Calculated properties

r²SCAN predicts that $\mathrm{Zn_{i}}$ in zinc-blende Ge$_{0.5}$Si$_{0.5}$ (F$\bar{4}$3m, #216) (ordered host, defect in charge state 0) has a nearest-neighbor Zn–Si distance (4 Si atoms) of 2.47 angstrom, a Zn–Si stretching force constant for the 4 nearest Si neighbors of 3.8 eV/Å², a nearest-neighbor Zn–Ge distance (6 Ge atoms) of 2.83 angstrom and a Zn–Ge stretching force constant for the 6 nearest Ge neighbors of 1.6 eV/Å².
HSE predicts that $\mathrm{Zn_{Si}}$ in diamond cubic Si (charge q = 0, 2S = 2) (remark: rough, as its electronic state depends on the k-points) has a nearest-neighbor Zn–Si distance of 2.40 angstrom, a bond-stretching force constant k between Zn and its nearest Si neighbor of 5.6 eV/Å², a zinc–silicon separation for the 2nd through 4th closest neighboring silicon atoms of 2.42 angstrom and a radial force constant k$_{r}$ between Zn and each of the 2nd to 4th closest neighbouring Si atoms of 3.8 eV/Å².